DFT results

| Crystal | Case | Method | Remark | Result |
|---|---|---|---|---|
| theta-aluminium oxide | nearest-neighbor N(O)–Si(Al) pair, charge 0, at a 4-fold site of O, Cs symmetry, local vibrational mode: the only one, shared by the defect's N and Si | RPBE at r2SCAN's lattice | its lab check passed, but had no case like this | ν_harm 1024 cm-1 |
| C₂H₅ adsorbed on Ru(0001) precovered with trimethylenemethane at 2.9 per nm² | 1.02 nm² cell, tmm: trimethylenemethane | optB88-vdW//rev-vdW-DF2 | the same calculation in rev-vdW-DF2 missed its lab check on clean surfaces | energy of formation from CH₄(g) and H₂(g) 1.53 eV; change in adsorption energy relative to the clean surface (positive = weaker binding) 0.70 eV |